When tetrakis(dimethylamido)hafnium adsorbed on a full inhibitor layer of trichloro(propyl)silane (bound by Si(nPr)Cl3 + H* → SiC3H7Cl2* + HCl; 2.6 per nm²) on non-crystalline Si₃N₄ with 4.3 surface NH₂ and 4.3 surface NH per square nanometer (1.16 nm² supercell) is calculated with r2SCAN+rVV10 (remark: not checked against measurements; one patch of a glass that a learned potential made; the slab has a lower form), the molecular adsorption energy (negative if bound) is -0.79 eV.